Calculated properties

clean adatom-covered Si(111)-(2×2) surface, reaction As2(g) → As2* (adsorption of a growth species), surface supercell of 1.54 nm²; HSE06-D3(BJ)//r2SCAN+rVV10 (remark: not checked against measurements; a bond of the slab itself opens; includes a rearrangement of the surface); energy of adsorption (negative when energetically favourable): -3.79 eV
one O2 molecule on free-standing pristine graphene; r2SCAN+rVV10 (remark: r2SCAN+rVV10 missed its lab check on the few such cases measured); adsorption energy E_ads in the physisorbed state (negative when bound): -0.128 eV
AlMe3 adsorbed on fluorinated bixbyite Y2O3(111), with 9.3 F per nm², molecularly adsorbed at 0.52 per nm²; r2SCAN+rVV10 (remark: not checked against measurements; one of several forms of this termination); energy of adsorption from one-half of an isolated hexamethyldialuminum molecule: -1.64 eV
AlMe2Cl adsorbed on hydroxylated rutile SnO2(110), with 4.7 terminal OH and 4.7 bridging OH per nm², coverage 0.78 per nm², intact; RPBE-D3//r2SCAN+rVV10 (remark: not checked against measurements; depends on the slab's thickness; at best metastable, as a reacted form is lower in r2SCAN+rVV10; a bond of the surface opens); adsorption energy with respect to 1/2 (AlMe2Cl)2(g): -0.90 eV
AlMe3 adsorbed on hydroxylated β-Ga2O3(010), with 5.8 terminal OH and 5.8 bridging OH per nm², molecularly adsorbed at 0.73 per nm²; HSE06-D3//r2SCAN+rVV10 (remark: not checked against measurements; at best metastable, as a reacted form is lower in r2SCAN+rVV10); energy of adsorption from one-half of an isolated hexamethyldialuminum molecule: -1.01 eV
BH3/hydroxylated α-Al2O3(0001), bridging OH density 15.3 nm⁻², molecularly adsorbed at 0.73 per nm²; HSE06-D3//r2SCAN+rVV10 (remark: not checked against measurements); binding energy relative to ½ B2H6 (negative = more stable than ½ B2H6): -0.65 eV
clean AlN(10-10) surface, reaction GaCH3(g) → GaCH3* (adsorption of a growth species), surface supercell of 1.23 nm²; ωB97M-V//r2SCAN+rVV10 (remark: not checked against measurements); energy of adsorption (negative when energetically favourable): -2.26 eV
AlMe2Cl adsorbed on bare Ge(100), with buckled dimers (p(2×2)), molecularly adsorbed at 0.78 per nm²; HSE06-D3//r2SCAN+rVV10 (remark: the same calculation in r2SCAN+rVV10 missed its lab check; at best metastable, as a reacted form is lower in r2SCAN+rVV10); adsorption energy with respect to 1/2 (AlMe2Cl)2(g): -0.94 eV
atomic O on the Pd(111) surface, 1.7 O atoms/nm², most stable site; rev-vdW-DF2 (remark: this method missed its lab check on pure metals); E_ads(O) vs. H2O(g) − H2(g) (exothermic if < 0): 0.91 eV
AlMe2Cl adsorbed on bare bixbyite In2O3(111), coverage 0.56 per nm², intact; r2SCAN+rVV10 (remark: not checked against measurements); adsorption energy with respect to 1/2 (AlMe2Cl)2(g): -2.38 eV
atomic C on the Mo(110) surface, 1.8 C atoms/nm², most stable site; rev-vdW-DF2 (remark: this method missed its lab check on pure metals); adsorption energy of carbon with respect to gaseous CH4 less 2 H2 (negative values are exothermic): 1.07 eV
BH3 on amorphous SiO2 with 4.1 OH/nm², molecularly adsorbed at 0.69 per nm²; ωB97M-V//r2SCAN+rVV10 (remark: the same calculation in r2SCAN+rVV10 missed its lab check; one small patch, and a learned potential made the glass; the surface is metastable, as it has a lower form; at best metastable, as a reacted form is lower in r2SCAN+rVV10); binding energy relative to ½ B2H6 (negative = more stable than ½ B2H6): 0.05 eV
adsorbed Si atom on the Ir(111) surface, 1.7 Si/nm², most stable site; rev-vdW-DF2 (remark: this method missed its lab check on pure metals); adsorption energy (Si taken from solid Si, negative if exothermic): -1.36 eV
AlMe3 adsorbed on hydroxylated monoclinic HfO2(-111), with 2.3 terminal OH, 2.3 bridging OH and 2.3 H2O per nm², molecularly adsorbed at 0.76 per nm²; HSE06-D3//r2SCAN+rVV10 (remark: not checked against measurements; a bond of the surface opens); energy of adsorption from one-half of an isolated hexamethyldialuminum molecule: -1.16 eV
AlCl3 adsorbed on bare Ni(100), coverage 1.04 per nm², intact; vdW-DF2 (remark: the same calculation in r2SCAN+rVV10 missed its lab check; at best metastable, as a reacted form is lower in r2SCAN+rVV10); binding energy relative to ½ Al2Cl6 (negative = more stable than ½ Al2Cl6): -0.88 eV
AlMe3 adsorbed on amorphous Si3N4 with 4.3 F and 4.3 NH per nm², coverage 0.86 per nm², intact; r2SCAN+rVV10 (remark: not checked against measurements; one small patch, and a learned potential made the glass; the surface is metastable, as it has a lower form); energy of adsorption from one-half of an isolated hexamethyldialuminum molecule: -0.51 eV
AlMe2Cl adsorbed on hydroxylated monoclinic ZrO2(-111), with 2.3 terminal OH, 2.3 bridging OH and 2.3 H2O per nm², molecularly adsorbed at 0.75 per nm²; RPBE-D3//r2SCAN+rVV10 (remark: not checked against measurements; a bond of the surface opens); adsorption energy with respect to 1/2 (AlMe2Cl)2(g): -1.26 eV
single HCl molecule on a free-standing nanoporous h-BN monolayer (one N and its three nearest neighbours removed, 6 pore-edge atoms substituted by O); rev-vdW-DF2 on r2SCAN+rVV10 geometries (remark: r2SCAN+rVV10 missed its lab check on the few such cases measured); adsorption energy E_ads in the physisorbed state (negative when bound): -0.350 eV
AlMe3 adsorbed on bare GaSb(110), coverage 0.63 per nm², intact; ωB97M-V//r2SCAN+rVV10 (remark: the same calculation in r2SCAN+rVV10 missed its lab check); energy of adsorption from one-half of an isolated hexamethyldialuminum molecule: -0.58 eV
N adatom on the mixed Ni/Si-terminated NiSi(111) surface, axes b < a < c, 1.3 N atoms/nm², most stable site; RPBE on rescaled rev-vdW-DF2 geometries (remark: the same calculation in rev-vdW-DF2 missed its lab check on pure metals); adsorption energy of N relative to gas-phase NH3 − 3/2 H2 (negative = exothermic): 0.49 eV
O adatom on the mixed Al/Sc-terminated Al3Sc(111) surface, 1.1 O/nm², most stable site; RPBE on rescaled rev-vdW-DF2 geometries (remark: the same calculation in rev-vdW-DF2 missed its lab check on pure metals); E_ads(O) vs. H2O(g) − H2(g) (exothermic if < 0): -1.81 eV
AlCl3 on a TiN(111) slab whose next N layer is fully exchanged for F, molecularly adsorbed at 1.08 per nm²; vdW-DF2 (remark: not checked against measurements; an idealized termination; at best metastable, as a reacted form is lower in r2SCAN+rVV10); binding energy relative to ½ Al2Cl6 (negative = more stable than ½ Al2Cl6): -0.13 eV
adsorbed O atom on the Rh(111) surface, 1.8 O/nm², most stable site; r2SCAN+rVV10 on rescaled rev-vdW-DF2 geometries (remark: the same calculation in rev-vdW-DF2 missed its lab check on pure metals; the slab may have a lower magnetic state); E_ads(O) vs. H2O(g) − H2(g) (exothermic if < 0): 0.14 eV
one Ar atom + pristine 1L-MoSe2 (1H phase, no substrate); RPBE-D3(0) on r2SCAN+rVV10 geometries (remark: r2SCAN+rVV10 missed its lab check on the few such cases measured); adsorption energy E_ads in the physisorbed state (negative when bound): -0.093 eV